{"formula": "V3N", "sg": "P6322", "xc": "r2SCAN", "density of states within about 0.2 eV of the Fermi level [states/eV per atom]": 1.101}
{"formula": "LaAl6", "sg": "Pm-3m", "xc": "LDA", "remark": "without LO-TO splitting", "highest zone-center phonon [cm⁻¹]": 599}
{"formula": "GaBNP", "sg": "P3m1", "case": "-1.5% biaxial strain in the (0001) plane", "xc": "PBEsol", "lattice constant a [Å]": 3.132, "lattice constant c [Å]": 5.371, "density [g/cm³]": 4.568, "mean distance to the nearest neighbour [Å]": 1.761, "shortest distance from P to its first shell of neighbours [Å]": 1.954, "longest distance from P to its first shell of neighbours [Å]": 1.954}
{"formula": "Sc2GaN3", "sg": "P-3m1", "xc": "GW (G0W0@PBE)", "theoretical band gap [eV]": 1.74}